Task: estimate the r2SCAN+U result for Cs2V2O5 in C2/m.
Answer: ΔE to next VB (same spin) 0.00 eV

Task: estimate the HSE06 result for monoclinic RhCo2Cl8 in C2/m.
Answer: computed smallest direct band-gap energy E_g,dir 0.61 eV